Computed values

Formula; Space group; Case; observed; Theory; Remark; Result
Mg₃NCl₂I; #6; -; -; r²SCAN+rVV10; -; frequency of the lowest Γ-point optical mode (negative values denote imaginary frequencies) 62.60 cm⁻¹
NbZr₂TiN₄; #25; -; -; MS2; -; DOS within ~0.2 eV of EF 0.400 states/eV per atom
InGa₂BP₄; #160; under biaxial strain of +1% in the (0001) plane; -; GW (G0W0@HSE06); -; calculated band gap 1.0 eV
Cr₆S; #162; -; -; GAM; -; formation enthalpy 0.7 eV per atom
AuAgIn₄; #123; -; -; SevenNet-l3i5 (machine-learned potential); -; average volume per atom 25 A^3/atom
Na3AgO2; Ibam; -; -; PBEsol; -; "frequency of the lowest Γ-point optical mode (negative values denote imaginary frequencies) 100.6 cm⁻¹; average ε∞ 4.112; directionally averaged long-wavelength refractive index 2.028"
CsBiF₄; #123; -; -; HSE06; -; calculated band gap 4.8 eV
MgCdZnTeO₆; #146; -; -; HSE06; -; "calculated direct gap Eg,dir 3.569 eV; reciprocal of the direction-averaged inverse hole effective mass 2.556 m0"
Ti₈Fe₂ZnCd; #139; -; -; vdW-DF-cx; -; DOS within ~0.4 eV of EF 0.833 states/eV per atom
MgCdSi2As4; I-4; -; -; rev-vdW-DF2; -; reciprocal of the direction-averaged inverse hole effective mass 0.200 m0
FrAuS; #63; -; -; PBEsol; without LO-TO splitting; highest phonon wavenumber at q = 0 (without LO–TO splitting) 350 cm⁻¹
Ta₄WMoPt₂; #38; -; -; LAK; -; DOS within ~0.2 eV of EF 0.586 states/eV per atom
W₂SO₅; #99; under biaxial strain of +1% in the (110) plane; -; HSE06; -; average volume per atom 20 A^3/atom
ZrTiPdIn; P4mm; -; -; WC; -; DOS within ~0.2 eV of EF 0.986 states/eV per atom
wurtzite AlSb; #186; under biaxial strain of -1.5% in the (0001) plane; unstrained AlSb (zincblende, F-43m): band gap 1.6 eV (0 K); HSE06; -; calculated band gap 1.6 eV
SnPbSeTe; P63mc; -; -; GW (G0W0@r²SCAN); -; calculated direct gap Eg,dir 1.268 eV
Nb₈In; #69; -; -; HSE06; -; formation enthalpy 0.0 eV per atom
Mg₂HgZnS₄; #156; -; -; PBEsol; doubtful; "average ε∞ 5.726; lattice thermal conductivity at 300 K, averaged over x, y and z 3.852 W/(m·K); basal-plane (⊥ c) lattice thermal conductivity at T = 300 K 5.101 W/(m·K); c-axis component of the lattice thermal conductivity tensor at 300 K 1.354 W/(m·K); mean phonon thermal conductivity κph at 300 K, excluding phonon-isotope scattering 3.948 W/(m·K); directionally averaged long-wavelength refractive index 2.393"
cubic perovskite BaFeO₃; -; -; -; HISS; -; "DOS within ~0.2 eV of EF 0.086 states/eV per atom; spin polarization near EF 100 %; maximum local spin moment 3.851 Bohr magnetons"
TiAu₂; #139; -; -; LDA; -; formation enthalpy -0.5 eV per atom
CsIn₄I₅; #87; -; -; WC; -; calculated direct gap Eg,dir 1.851 eV
Cd₂AsI; #122; -; -; PET-MAD-S 1.6 (machine-learned potential); -; incompressibility 30 GPa
Cd₄S₃Te; #8; -; -; r²SCAN+rVV10; -; formation enthalpy -0.7 eV per atom
Ag₂CdZn₃AlGaS₈; #1; -; -; PBEsol; -; CBM effective mass 0.17 m0
Ti₄Cr; #87; under biaxial strain of +3% in the (001) plane; -; PBEsol; without LO-TO splitting; highest phonon wavenumber at q = 0 (without LO–TO splitting) 235 cm⁻¹
AgP₃O₆; #10; -; -; r2SCAN; -; calculated band gap 1.3 eV
Sr₃Hf₂TiPt₆; #65; -; -; rev-vdW-DF2; -; DOS within ~0.4 eV of EF 0.587 states/eV per atom
TaTi₂W₃; #123; -; -; LDA; -; formation enthalpy 0.0 eV per atom
Pt₂SiGe; #26; -; -; PBEsol; -; "longitudinal wave speed cL in a polycrystal 4.479 km/s; transverse acoustic velocity vT in polycrystalline form 2.212 km/s; elastic Debye temperature θD 296.1 K"
HfZr2SiC4; P3m1; -; -; HSE06; -; calculated direct gap Eg,dir 1.696 eV
PdAuIn₄; #123; -; -; LDA; doubtful: it includes the strain energy of another functional's geometry; formation enthalpy -0.4 eV per atom
Ga₂AlPAs₂; #119; under an applied pressure of 2 GPa; -; SCAN+rVV10; -; calculated band gap 1.6 eV